Calculated properties

Formula, Symmetry, Case, Functional, Result
Sc₃Al₄Ge₂, P-62m, -, LDA, density of states within about 0.2 eV of the Fermi energy 0.474 states/eV per atom
half-Heusler ZrRhSb, -, "(110) biaxial strain, ε = +0.5%", HSE06, calculated minimum direct band gap 2.467 eV